Computed values

[HSE06+BSE] triclinic C₄H₅BrN₂O in P1̄, triclinic: lowest direct exciton binding energy = 1.734 eV, lowest bright exciton energy = 3.832 eV, index of refraction at 589 nm (excitons included) = 1.818
[MGGAC] rhombohedral TaCrW₂C₃ in R3m, rhombohedral, pressure: 3 GPa: D(E) averaged from about 0.2 eV below to about 0.2 eV above E_F = 0.515 states/eV per atom